Within PBEsol on r²SCAN geometries, a single Mn atom inserted into an amorphous SiCN:H network with 39 at.% H (ground-state site in each structural model, averaged over models) (remark: not checked against measurements; the glass is a bond-switching model; charge or spin leaves the guest in some cells; this method may prefer other sites; inside a band) is found to have a charge-state transition level (+3/+2) referenced to the VBM of -1.06 eV.
Within r²SCAN+rVV10, a freestanding (101)-oriented tetragonal ZrO₂ (P42/nmc) thin film with a thickness of 6 cation layers (indexed on a 3.6 × 3.6 × 5.2 Å cell, with 2 H2O taken up on each face, doped with 1 La for Zr and 1 interstitial H per 45 Å² cell, dopants in the middle layers) (remark: not checked against measurements; sensitive to the arrangement of H; the k-mesh can miss a band edge) is found to have an IP (surface with the higher vacuum level) of 7.06 eV, an ionisation energy on the lower-vacuum-level side of 6.47 eV, a higher-vacuum-level-side electron affinity of 2.75 eV, an electron affinity χ at the face with the lower vacuum level of 2.16 eV and a computed energy gap (counting any surface states) of 4.30 eV.
Within HSE06 on r²SCAN geometries, an In atom (bonded to 5 O; 2.69 Å from the defect) at interstitial H (charge +1; as a hydroxyl; nearest metals Ga at 2.5 Å, In at 2.6 Å, In at 2.7 Å, Ga at 2.9 Å and Zn at 3.0 Å) in amorphous mixed oxide of indium, gallium and zinc in the atomic proportions 1:1:2 (remark: such values missed their lab check, which had only other elements; a learned potential made the glass) is found to have a ¹¹⁵In NMR quadrupolar coupling parameter C_Q of -257 MHz.
bulk InSb (F-43m) in which 3.12% of the antimony sites are occupied by sulfur (impurity density 4.5×10²⁰ cm⁻³) (without spin-orbit coupling, r2SCAN+rVV10 cell size and shape kept as before doping, periodically spaced neutral dopants) was studied in HSE06 on r²SCAN geometries (remark: this method missed its lab check), where its Burstein–Moss shift ΔEBM (undoped host, rigid bands, same electron concentration) equals 1.046 eV, its optical mass for the same number of electrons added to the frozen bands of the undoped host equals 0.177 m_e and its unscreened intraband plasma energy ħω_p of the dopant-free host with the Fermi level rigidly shifted to the same electron density equals 1.87 eV.
Within HSE06 on r²SCAN geometries, a Ga atom (bonded to 4 O; 3.20 Å from the defect) at an O vacancy holding one H (charge +1; as H on metal; the missing O was bonded to 1 In, 1 Ga and 1 Zn; nearest metals Zn at 1.9 Å, In at 2.2 Å, In at 3.0 Å, Zn at 3.1 Å and Zn at 3.1 Å) in amorphous mixed oxide of indium, gallium and zinc in the atomic proportions 2:1:3 (remark: such values missed their lab check; a learned potential made the glass; includes a lasting rearrangement of the glass) is found to have a ⁷¹Ga QCC (C_Q) of 14.5 MHz.
Within harmonic transition-state theory on optB88-vdW//rev-vdW-DF2, the reaction Ir(CH2CHCH2)(CO)3* → Ir(CH2CHCH)(CO)3* + H* on Ir(211) precovered with 7.7 NH per nm² (1.82 nm² cell) (remark: the same calculation in rev-vdW-DF2 missed its lab check on clean surfaces' barriers; the barrier may be far too high, as the path may not begin at the reactant's lowest pose; the barrier may be far too high, as the top wasn't joined to the reactant; no saddle, as the path falls straight to the products; may be too fast, as any rise to the separated fragments isn't counted; further bonds break past the saddle) is found to have a log10 of the reactive sticking probability at 300 °C, assuming no blocking by the layer of 0.0.
Within r2SCAN, a Si dangling bond (backed by three O) with added F near the interface of SiO2 on Si0.75Ge0.25(001) strained to Si (3.6 angstroms inside the SiO₂ (amorphous) from interface 2) (remark: one site in one model; the site was built around H, so may be tight; a lower structure may be missing; not checked against measurements) is found to have a F binding energy (positive if bound) relative to interstitial F 5.3 Å into amorphous SiO₂, Fermi level at the VBM of Si₀.₇₅Ge₀.₂₅ of 3.86 eV, a F binding energy (positive if bound) relative to interstitial F 5.3 Å into amorphous SiO₂, Fermi level at mid-gap of Si₀.₇₅Ge₀.₂₅ of 3.58 eV and an EB for F relative to F_i 5.3 Å into a-SiO₂ (EF at Si₀.₇₅Ge₀.₂₅ CBM, EB > 0 bound) of 3.29 eV.
H₂O₂* dissociation to 2 OH* on Rh(111) pre-covered with 11.9 O atoms/nm² (slab cell with a surface area of 1.01 nm²) was studied in rev-vdW-DF2, where its oxygen–oxygen distance in the transition structure (bond being broken) equals 1.99 Å, its magnitude of the TS imaginary frequency with the slab atoms held fixed equals 187 1/cm, its q_Bader(ads) at the TS equals -0.29 e and its ZPVE correction to the forward barrier height equals -0.09 eV.